Calculated properties

Formula, Case, Method, ¹³C isotropic hyperfine parameter a_iso [MHz], Axial component b of the carbon-13 hyperfine tensor (A∥ = a + 2b) [MHz], N↑ − N↓ in the atom's Voronoi cell [electrons]
diamond (carbon), "Sn-vacancy complex, charge 0, spin 1, about D3d symmetry, nucleus: C with 4 C at 1.52 to 1.55 Å, 2.4 Å from the atom with the most spin, mean of 12 alike", DD-PBE0 on HSE06 geometries, 4.59, 1.18, 0.016
4H-carborundum, "B-for-Si substitution complexed with a Ga-for-Si substitution, 4H polytype, charge -1, spin 1/2, on the hexagonal site of Si and the hexagonal site of Si, about C1 symmetry, nucleus: C with 1 B at 1.82 Å and 3 Si at 1.88 to 1.89 Å, 2.72 Å from the atom with the most spin", PBEsol on HSE06 geometries, 31.9, 10.0, 0.099